DFT results

Crystal & Theory & Remark & Result \\
\hline
amorphous Ti73Bi27 oxide & r2SCAN+rVV10 & a learned potential made the glass; this method failed its lab check; its conductivities tend to be low & Allen-Feldman thermal conductivity at 600 K 1.08 W/m-K \\
amorphous Hf57Nb31Al12 oxide & r²SCAN & a learned potential made the glass & static dielectric constant 18.052 \\